Relaxed structures from a DFT study of the gas-phase ligand exchange MnCp2 + AlH3 → MnHCp + AlH2Cp

They can include metastable forms and fragments. Learned potentials proposed many of the starting structures.

A free molecule (5 C, 6 H and 1 Mn atoms, sextet), relaxed in ωB97X-D3(BJ):
12
pbc="F F F"
Mn -0.608 0.919 -1.101
C 1.135 -0.504 -0.381
H 1.998 -0.717 -1.013
C -0.075 -1.252 -0.338
H -0.302 -2.139 -0.931
C -0.928 -0.653 0.631
H -1.924 -1.001 0.912
C -0.245 0.465 1.188
H -0.625 1.124 1.97
C 1.03 0.557 0.562
H 1.799 1.299 0.78
H -1.254 1.902 -2.279

An intermediate (1 Al, 10 C, 13 H and 1 Mn atoms, sextet), relaxed in ωB97X-D3(BJ):
25
pbc="F F F"
Mn -0.356 -0.066 -0.343
C 1.44 -0.981 0.977
H 1.469 -2.015 0.628
C 2.379 0.01 0.687
H 3.254 -0.098 0.044
C 1.998 1.214 1.382
H 2.711 1.998 1.668
C 0.81 0.907 2.139
H 0.285 1.601 2.798
C 0.459 -0.419 1.886
H -0.373 -0.961 2.341
C -2.536 -1.038 -0.252
H -3.168 -0.935 0.631
C -2.518 -0.163 -1.375
H -3.121 0.739 -1.496
C -1.581 -0.671 -2.314
H -1.337 -0.227 -3.28
C -1.015 -1.86 -1.772
H -0.277 -2.499 -2.26
C -1.616 -2.094 -0.504
H -1.41 -2.936 0.158
Al 1.292 2.487 -0.17
H 2.49 2.68 -1.2
H 0.616 3.748 0.527
H 0.106 1.58 -0.901
